First-principles data

[r2SCAN] a-InGaZnO (In:Ga:Zn = 1:2:1), O atom (bonded to 1 In, 2 Ga and 1 Zn; 3.18 Å from the defect) at an O vacancy (charge +2; the missing O was bonded to 1 In and 2 Ga; nearest metals Ga at 2.0 Å, In at 2.4 Å, Ga at 3.0 Å, Ga at 3.1 Å and Ga at 3.2 Å) (remark: such values missed their lab check; a learned potential made the glass): ¹⁷O quadrupolar coupling constant C_Q = 2.36 MHz, η (EFG) = 0.72
[r2SCAN+rVV10] initially clean NiSi(010) (Pnma setting, b the shortest axis) after adsorption of 10.6 O/nm², removal of one surface atom as NiO(g), surface area of 1.13 nm² per cell (remark: not checked against measurements; a rebuilt layer, which a real surface needn't reach; an upper bound; the starting surface has a lower form): energy cost of removal at the easiest site found, with any ligands abstracted from the surface = 8.62 eV